Simulation summary

Mn2CrSbO6 in R3 by hybrid DFT (HSE06) → computed least direct gap 3.33 eV
wolframite indium orthotantalate, temperature: 300, mass of: In, mass: 45.0 by Boltzmann equation in r2SCAN, with In's mass set to 45 → mean lattice thermal conductivity at 300 K by the Boltzmann equation in r2SCAN, with one element's mass changed 12.35 W/(m K), lattice thermal conductivity in its best direction at 300 K by the Boltzmann equation in r2SCAN, with one element's mass changed 15.82 W/(m K), lattice thermal conductivity in its worst direction at 300 K by the Boltzmann equation in r2SCAN, with one element's mass changed 9.10 W/(m K), ratio of the best direction's lattice thermal conductivity to the worst's at 300 K by the Boltzmann equation in r2SCAN, with one element's mass changed 1.74, mean lattice thermal conductivity with one isotope of each element at 300 K by the Boltzmann equation in r2SCAN, with one element's mass changed 12.36 W/(m K), mean width of the phonons, as a share of their frequency, at 300 K by the Boltzmann equation in r2SCAN, with one element's mass changed 1.30 %
monoclinic Ag<sub>4</sub>HgGe<sub>2</sub>S<sub>7</sub> in Cc by a learned potential, quasi-harmonic to first order, on a structure that the potential relaxed and DFT didn't → mean linear thermal expansion at 300 K by a learned potential 8.9 10⁻⁶/K, mean linear thermal expansion from 300 to 1000 K by a learned potential 9.6 10⁻⁶/K, mean Grüneisen parameter at 300 K by a learned potential 0.81, thermal pressure coefficient at 300 K by a learned potential 1.38 MPa/K
tetragonal Al<sub>2</sub>SnTe in I-42d by DFT (r2SCAN) → density 4.11 g/cm³, energy above competing phases 78 meV/atom, cohesive energy 3.34 eV/atom
La2ZnAs4 in I-4m2 by DFT (r2SCAN) → density 6.38 g/cm³, energy above competing phases 66 meV/atom, cohesive energy 4.05 eV/atom, states at Fermi level 0.30 per eV per atom
orthorhombic CsPd<sub>2</sub>Sb in Pmmn by Ziman's formula (on r2SCAN's electron-phonon coupling, with PBEsol's spin-orbit correction) → rise of the phonon-limited resistivity with temperature at 300 K in r2SCAN, with any correction for spin-orbit coupling 0.344 % per K
Sr2Ag5Cd5 in Pmmm by DFT (r2SCAN) → density 7.61 g/cm³, energy above competing phases -2 meV/atom, cohesive energy 2.18 eV/atom, states at Fermi level 0.42 per eV per atom
tetragonal CrTiSbO<sub>6</sub> in P4<sub>2</sub>nm by r2SCAN+U, with HSE06's ε∞ → highest vibration at Γ, with the longitudinal shift 812 cm⁻¹
monoclinic SrBiSe<sub>2</sub>F in P2<sub>1</sub>/m by r2SCAN+rVV10 → computed band gap 0.83 eV
orthorhombic Ba<sub>3</sub>(CO<sub>3</sub>)Cl<sub>4</sub> in Pnma by hybrid DFT (HSE06) → computed band gap 6.51 eV
cubic nickel diphosphide(111) surface in Pa-3, no spin by DFT (r2SCAN) → surface energy 1.43 J/m²
Cu2CdSnSeS3 in Cm by DFT (r2SCAN) → density 5.04 g/cm³, energy above competing phases 18 meV/atom, cohesive energy 3.43 eV/atom
triclinic MnV<sub>2</sub>TeO<sub>7</sub> in P-1 by r2SCAN with the gap of HSE06, with independent particles → film's extinction coefficient k at 365 nm 0.58, film's refractive index n at 365 nm 2.48
orthorhombic Y<sub>3</sub>RuGe<sub>2</sub>(201) surface in Pnma by DFT (r2SCAN) → work function 3.64 eV
MgGe2O5 in Pbam by r2SCAN with independent particles and HSE06's gap, where absorption reaches 1 per μm (remark: 0.54 eV above the gap) → photon energy at which absorption reaches 1 per μm 5.40 eV
orthorhombic SrZn in Cmcm by DFT (r2SCAN) → shear modulus 10 GPa, Young's modulus 26 GPa
tetragonal ThNCl (thorium nitride chloride) in P4/nmm by DFT (r2SCAN) → lattice thermal conductivity in its best direction at 300 K by the Boltzmann equation in r2SCAN 11.01 W/(m K)
Hf2Al3 in Fdd2 by Ziman's formula (on r2SCAN's electron-phonon coupling, with PBEsol's spin-orbit correction) → rise of the phonon-limited resistivity with temperature at 300 K 0.370 % per K
Sc3AuN in Imma, no. 74 by the bands' velocities (r2SCAN, with PBEsol's spin-orbit correction) → plasma energy in r2SCAN, with any correction for spin-orbit coupling 2.58 eV
tetragonal NaCu<sub>2</sub>PSe<sub>4</sub> in I-42m by DFT (r2SCAN) → net magnetic moment 0.00 μB per atom
monoclinic CaGe<sub>4</sub>O<sub>9</sub> in C2 by DFT (r2SCAN) → formation energy -2.06 eV per atom
orthorhombic Sc<sub>2</sub>HfN<sub>2</sub> in Immm by DFT (r2SCAN) → volume 13.9 Å³ per atom
orthorhombic Ni<sub>4</sub>TiGeO<sub>8</sub> in Immm, temperature: 300 by Boltzmann equation in r2SCAN+U (remark: without scattering by spins) → mean lattice thermal conductivity in r2SCAN+U at 300 K 8.16 W/(m K), lattice thermal conductivity in its worst direction at 300 K by the Boltzmann equation in r2SCAN+U 6.76 W/(m K), ratio of the best direction's lattice thermal conductivity to the worst's at 300 K by the Boltzmann equation in r2SCAN+U 1.60
monoclinic Nd<sub>4</sub>AsTe<sub>3</sub> in C2/m by r2SCAN+rVV10 → volume 30.6 Å³ per atom